Computed values

Compound & System & Functional & Remark & Result \\
\hline
amorphous InGaZnO$_4$ quenched at 270 K/ps & Zn atom (neighbours O at 1.92, 2.02, 2.02 and 2.10 Å; nearest metal Zn at 2.79 Å; 4.15 Å from the defect) at interstitial H (charge 0; as H on metal; nearest metals Zn at 1.7 Å, Ga at 2.4 Å, Zn at 2.5 Å, Ga at 2.8 Å and In at 3.0 Å) & HSE06 on r2SCAN geometries & a learned potential made the glass; the structure isn't a minimum in HSE06; this form is never the stable one in HSE06 & site-projected s spin magnetisation (PAW sphere) -0.001 electrons; p-electron spin moment of the atom within its PAW sphere 0.002 electrons; local d spin magnetization in the PAW sphere 0.004 electrons \\
amorphous In-Zn oxide (In:Zn = 1:3) & In atom (neighbours O at 2.11, 2.18, 2.19 and 2.27 Å; nearest metal Zn at 3.01 Å; 2.17 Å from the defect) with the most spin in its sphere at an O vacancy (charge +1; the missing O was bonded to 2 In and 1 Zn; nearest metals Zn at 1.8 Å, In at 2.2 Å, In at 2.3 Å, Zn at 3.2 Å and Zn at 3.3 Å) & LAK on r2SCAN geometries & a learned potential made the glass; it may ionize in a larger cell; this form is never the stable one in HSE06 & site-projected s spin magnetisation (PAW sphere) 0.125 electrons; p-electron spin moment of the atom within its PAW sphere 0.077 electrons; local d spin magnetization in the PAW sphere -0.001 electrons \\
amorphous mixed oxide of indium, gallium and zinc in the atomic proportions 1:1:2 & Zn atom (neighbours O at 1.90, 1.91 and 2.01 Å; nearest metal Ga at 2.84 Å; 1.97 Å from the defect) at an O vacancy (charge +1; the missing O was bonded to 1 Ga and 2 Zn; nearest metals Ga at 1.8 Å, Zn at 2.0 Å, Zn at 2.4 Å, Zn at 3.5 Å and Zn at 3.7 Å) & r²SCAN & a learned potential made the glass; this form is never the stable one in HSE06 & site-projected s spin magnetisation (PAW sphere) 0.017 electrons; p-electron spin moment of the atom within its PAW sphere 0.031 electrons; local d spin magnetization in the PAW sphere 0.020 electrons \\
amorphous form of Ga$_2$O$_3$ & Ga atom (neighbours O at 1.85, 1.85, 1.89 and 1.91 Å; nearest metal Ga at 2.99 Å; 4.38 Å from the defect) at an O vacancy (charge +1; the missing O was bonded to 3 Ga; nearest metals Ga at 1.8 Å, Ga at 1.9 Å, Ga at 2.6 Å, Ga at 3.1 Å and Ga at 3.5 Å) & r²SCAN & a learned potential made the glass; this form is never the stable one in HSE06 & site-projected s spin magnetisation (PAW sphere) 0.004 electrons; p-electron spin moment of the atom within its PAW sphere 0.004 electrons; local d spin magnetization in the PAW sphere 0.001 electrons \\
amorphous mixed oxide of indium, gallium and zinc in the atomic proportions 1:1:4 & In atom (neighbours O at 2.11, 2.13, 2.14, 2.22 and 2.27 Å; H at 1.98 Å; nearest metal Zn at 3.15 Å; 1.98 Å from the defect) at interstitial H (charge 0; as H on metal; nearest metals Zn at 1.7 Å, In at 2.0 Å, Zn at 2.7 Å, In at 2.8 Å and Zn at 3.2 Å) & r²SCAN & a learned potential made the glass; the structure isn't a minimum in HSE06; this form is never the stable one in HSE06 & site-projected s spin magnetisation (PAW sphere) -0.008 electrons; p-electron spin moment of the atom within its PAW sphere -0.002 electrons; local d spin magnetization in the PAW sphere 0.013 electrons \\
amorphous gallium-zinc oxide (1:1 Ga:Zn) & O atom (neighbours Ga at 1.83 Å (which has 3 O), Zn at 1.94 Å (4 O), Ga at 1.99 Å (5 O); 5.79 Å from the defect) at an O vacancy holding one H (charge 0; as H on metal; the missing O was bonded to 2 Ga and 1 Zn; nearest metals Zn at 1.9 Å, Ga at 1.9 Å, Ga at 2.3 Å, Zn at 3.3 Å and Ga at 3.3 Å) & HSE06 on r2SCAN geometries & a learned potential made the glass; this form is never the stable one in HSE06 & site-projected s spin magnetisation (PAW sphere) 0.004 electrons; p-electron spin moment of the atom within its PAW sphere 0.086 electrons \\
amorphous mixed oxide of indium, gallium and zinc in the atomic proportions 2:1:1 & In atom (neighbours O at 2.12, 2.16, 2.20 and 2.27 Å; nearest metal Ga at 3.18 Å; 2.02 Å from the defect) with the most spin in its sphere at an O vacancy (charge +1; the missing O was bonded to 2 In and 1 Ga; nearest metals In at 2.0 Å, In at 2.1 Å, Ga at 2.8 Å, Zn at 3.7 Å and Ga at 3.8 Å) & r²SCAN & a learned potential made the glass; this form is never the stable one in HSE06 & site-projected s spin magnetisation (PAW sphere) 0.132 electrons; p-electron spin moment of the atom within its PAW sphere 0.089 electrons; local d spin magnetization in the PAW sphere 0.000 electrons \\
amorphous indium-zinc oxide (1:5 In:Zn) & In atom (neighbours O at 2.08, 2.12, 2.15, 2.17, 2.33 and 2.46 Å; nearest metal Zn at 2.97 Å; 5.21 Å from the defect) at an O vacancy (charge +1; the missing O was bonded to 4 Zn; nearest metals Zn at 1.8 Å, Zn at 1.9 Å, Zn at 2.0 Å, Zn at 2.5 Å and Zn at 3.2 Å) & LAK on r2SCAN geometries & a learned potential made the glass; this form is never the stable one in HSE06 & site-projected s spin magnetisation (PAW sphere) 0.001 electrons; p-electron spin moment of the atom within its PAW sphere 0.001 electrons; local d spin magnetization in the PAW sphere 0.001 electrons \\